r2SCAN+rVV10//rev-vdW-DF2 gives the reaction PFO* → PO* + F* on Rh(100) (remark: the same calculation in rev-vdW-DF2 missed its lab check) a reaction barrier measured from the adsorbed reactant of 1.15 eV. RPBE//rev-vdW-DF2 gives the reaction Pt(CH3)3(Cp)* → Pt(cyclo[CCHCHCHCH])(CH3)3* + H* on Si-terminated PtSi(011) (axes b < a < c) precovered with 5.7 I per nm² (simulation cell of 1.58 nm² in the surface plane) (remark: the surface itself rearranges; the layer rearranges into a higher form than its reference, and a lower one may exist; the reactant is unbound in this method, so this means little) a reaction barrier measured from the adsorbed reactant of 3.40 eV.